Within PBEsol ΔSCF on r2SCAN+rVV10 geometries, a surface Ta atom (bonded to H and 10 Ta, and to 2 Si of the adsorbate; 0.1 Å above the adsorbate-free surface's top heavy atom) beside reacted trisilylamine (split into H3NSi3 (on Ta) and 6 × H (on Ta)) on pristine tantalum (110) substrate (coverage 0.81 per nm²) (remark: its lab check passed, but had no case like this; other products may be lower) is found to have a Ta 4f7/2 binding energy (referenced to the Fermi level, calibrated to one measured line) of 21.94 eV and a Ta 4f7/2 binding energy shift relative to the substrate peak of 0.37 eV.

A surface Ta atom (bonded to 5 N, and to Zn and C of the adsorbate; 0.6 Å below the adsorbate-free surface's top heavy atom; one of 2 alike) beside intact adsorbed ZnEt2 on clean, distorted cubic TaN(100) surface (coverage 0.65 per nm²) was studied in PBEsol ΔSCF on r2SCAN+rVV10 geometries (remark: its lab check passed, but had no case like this; the thin slab distorts; the surface is metastable, as it has a lower form; the slab is probably too thin, so it may be 0.4 eV off; its calibration, in a metal, may not carry over), where its Ta 4f7/2 binding energy (referenced to the Fermi level, calibrated to one measured line) equals 23.71 eV.

Within RPBE ΔSCF on r2SCAN+rVV10 geometries, a Ta atom (bonded to 4 N, and to 2 Si of the surface) of intact adsorbed Ta(NtBu)(NEt2)3 on clean C54-TiSi₂(001) (coverage 0.64 per nm²) (remark: its lab check passed, but had no case like this; the thin slab distorts; the surface is metastable, as it has a lower form; partly dissociated, with a bond stretched by over 18%; its calibration, in a metal, may not carry over; at best metastable, as a reacted form is lower; a bond of the surface opens; less sure for a transition metal in a compound) is found to have a Ta 4f7/2 binding energy (referenced to the Fermi level, calibrated to one measured line) of 23.70 eV.